compound, space group, case, theory, result
C4MoTi4, I4/m, dilute Ta impurity, DFT-r2SCAN, solution energy of Ta -1.18 eV; ΔH_sol(Ta) at saturation 0.10 eV; Ta-induced volume change per dopant atom 1.4 Å^3
Te4Zr5, I4/m, anion: Te, DFT-r2SCAN, reaction energy for hydrolysis to H2Te -0.50 eV per H₂O
FeKMo2O8, P-3m1, -, r²SCAN+U, total magnetic moment per atom 0.0 μB per atom
KMgSb, P4/nmm, -, DFT-PBEsol, total magnetic moment per atom 0.0 μB per atom